We ran r²SCAN+rVV10 on SiF2/Si(100)-(2×1)-Cl (one Cl bonded to each dimer atom) (coverage 0.85 × 10¹⁴ cm⁻², molecular state) (remark: at best metastable, as a reacted form is lower in r2SCAN+rVV10) and found that its minimum non-bonding separation of adsorbate Si from surface Cl is 3.30 Å and its maximum change in Si–F bond length upon adsorption is 0.005 Å. When monoclinic (P21/c) HfO2 with Al on 6.25% and Ti on 3.12% of cation sites and compensating vacancies on 1.56% of O sites (cell and ions relaxed to zero stress, single Hf29Al2TiO63 SQS cell) is calculated with HSE06 on r²SCAN+rVV10 geometries (remark: not checked against measurements), the relative energy with respect to the ferroelectric Pca2_1 phase is -63.5 meV per formula unit.